Simulation summary

Task: estimate the RPBE result for the (111) face of Li₃As (trilithium arsenide) [#221] (film thickness 9.1 Å).
Answer: E_vac − E_F 3.63 eV

Task: estimate the PBEsol result for a neutral vacant oxygen site (Va_O) (site 2 of 2) in trirutile-type magnesium ditantalate (36-atom simulation cell).
Answer: mean outward displacement of first-shell atoms from the defect site -0.005 angstrom and displacement d_max of the most displaced host atom 0.049 angstrom

Q: What does PET-OMat-S (machine-learned potential) give for BeGeAs2 [I-42d]?
A: The polycrystalline shear modulus in the Voigt-Reuss-Hill approximation is 48.88 GPa, the polycrystalline Young's modulus (Hill) is 118.0 GPa, the C11 is 113.2 GPa, the C12 is 45.14 GPa, the C13 is 42.31 GPa and the C33 is 116.9 GPa.

Q: What does rev-vdW-DF2 give for Te₇Se₅ [#1] (remark: doubtful: it includes the strain energy of another functional's geometry)?
A: The enthalpy of formation is 0.01 eV/atom.

Task: estimate the LDA result for spinel zinc indate.
Answer: polycrystalline shear modulus in the Voigt-Reuss-Hill approximation 64.17 GPa, polycrystalline Young's modulus (Hill) 170.4 GPa, C11 233.2 GPa, C12 130.7 GPa, C44 74.58 GPa and Poisson's ratio (Voigt–Reuss–Hill average) 0.328

Q: What does r2SCAN give for Si₄Ge₃C [#215] (remark: doubtful: it includes the strain energy of another functional's geometry)?
A: The enthalpy of formation is 0.22 eV/atom.

Task: estimate the r2SCAN result for HgZnS₂ [#3] (remark: doubtful).
Answer: enthalpy of formation -0.44 eV/atom

Task: estimate the PBE result for a bismuth dopant on a tin site (Bi_Sn) in SnSi₃C₄ [#160] (1-in-4 replacement).
Answer: unit-cell parameter a 3.228 angstrom, c-axis length 32.09 angstrom, mean dopant-site bond length (CN = 4) 2.210 angstrom and change in cell volume per atom 1.119 %

Task: estimate the PBEsol result for the (0001) face of NiSi₂ (nickel disilicide) [#164] (film thickness 21.2 Å).
Answer: specific surface energy 1.77 J m⁻²

Task: estimate the LDA result for a neutral vacant phosphorus site (Va_P) in In₃GaPSb₃ [#38] (relative to the pure elements, supercell of 32 atoms) (remark: doubtful: it includes the strain energy of another functional's geometry).
Answer: formation energy 2.38 eV

Task: estimate the SCAN result for a neutral vacant gallium site (Va_Ga) (site 2 of 3) in In₄Ga₃As₄Sb₃ [#1] (28-atom simulation cell).
Answer: calculated E_LUMO − E_HOMO 0.000 eV

Q: What does rigid-ion Morse (force field) give for Mg₃Zn₂O₅(010) [#71] (film thickness 8.5 Å)?
A: The specific surface energy is 1.07 J m⁻².

Q: What does r2SCAN give for an antimony dopant on a magnesium site (Sb_Mg) in MgHg₂STe₂ [#156] (1-in-4 replacement)?
A: The ΔE_sub is 3.32 eV.

Q: What does PBEsol give for PtVSi(101̄0) [#194] (film thickness 14.6 Å)?
A: The specific surface energy is 1.88 J m⁻².

Task: estimate the LDA result for Ni₂GeSi(010) [#31] (film thickness 5.2 Å) (remark: doubtful: it includes the strain energy of another functional's geometry).
Answer: specific surface energy 2.12 J m⁻²

Q: What does LDA give for a two-dimensional crystal of Mo₂SSe₃ [#31] (2 layers thick) (remark: doubtful)?
A: The E_vac − E_VBM is 5.70 eV.

Task: estimate the SevenNet-0 (machine-learned potential) result for a neutral native tellurium interstitial (Teᵢ) in PtTe₂ (platinum ditelluride) [#164] (platinum-rich, 27 atoms/cell).
Answer: formation energy 1.91 eV

Task: estimate the PBEsol result for Na3I2Cl [C2/c].
Answer: cell volume per atom 29.2 Å³/atom

Task: estimate the rev-vdW-DF2 result for a two-dimensional crystal of 1T-titanium(IV) selenide (5 layers thick).
Answer: E_vac − E_F 5.54 eV

Q: What does r2SCAN+D3(BJ) give for a two-dimensional crystal of 4H-cadmium diiodide [#186] (2 layers thick)?
A: The cleavage energy E_cl is 0.19 J m⁻².

Q: What does MS2 give for a two-dimensional crystal of BiSbSTe₂ [#160] (1-layer)?
A: The calculated E_g is 1.26 eV.

Q: What does PBEsol give for a neutral vacant magnesium site (Va_Mg) in Mg₂LaTe₃F [#187] (biaxially strained by +1.6% in the (0001) plane (ordered-cell indices), supercell of 28 atoms, chemical potentials of the pure elements) (remark: doubtful)?
A: The formation energy is 3.26 eV.

Task: estimate the PBE result for RuNiGe₄(112̄0) [#166] (film thickness 6.1 Å).
Answer: electronic density of states near the Fermi level (within about 0.2 eV) 0.504 states/eV per atom

Q: What does vdW-DF-cx give for Mo₂Re(100) [#69] (film thickness 7.8 Å)?
A: The electronic density of states near the Fermi level (within about 0.2 eV) is 1.164 states/eV per atom.

Q: What does PBE give for Co substituting for Pt (next to 2 Ge, 2 Ni, 2 Pt and 4 Si) in PtNiGeSi [Pm] (1 in 8)?
A: The ΔE_sub is 0.49 eV.

Q: What does PBE give for a (010)-oriented slab of WGeSi (~8 Å thick ({001} of the parent tetragonal lattice))?
A: The unit-cell parameter a is 4.646 angstrom, the lattice parameter b is 4.655 angstrom, the average distance from each atom to its closest neighbor is 2.591 angstrom and the thickness t measured between outermost atomic centres is 7.179 angstrom.

Q: What does PBEsol give for a sheet of Nb3SnSe2S6?
A: The average distance from each atom to its closest neighbor is 2.493 angstrom, the thickness t measured between outermost atomic centres is 3.276 angstrom, the unit-cell parameter a is 7.102 angstrom, the S–neighbour distance averaged over the 3 closest atoms is 2.499 angstrom and the Se–neighbour distance averaged over the 3 closest atoms is 2.624 angstrom.

Task: estimate the r2SCAN result for a neutral Pt-on-Cu antisite in PtCu2 [I4/mmm] (27-atom cell).
Answer: mean outward displacement of first-shell atoms from the defect site -0.002 angstrom and displacement d_max of the most displaced host atom 0.274 angstrom

Q: What does HSEsol give for HgZnSSe(112̄0) [#156] (film thickness 6.0 Å)?
A: The calculated E_g is 2.47 eV.

Q: What does r2SCAN+rVV10 give for WMoO₆ [#31]?
A: The calculated min. direct gap is 2.612 eV.

Q: What does PBE give for Ta₃Nb₃CP₅ [#155]?
A: The electronic density of states near the Fermi level (within about 0.4 eV) is 0.517 states/eV per atom.

Q: What does vdW-DF-cx give for a (100)-oriented slab of GaSb (gallium(III) antimonide) (thickness ~11 Å, P replacing the outermost Sb atoms)?
A: The E_vac − E_F is 4.51 eV.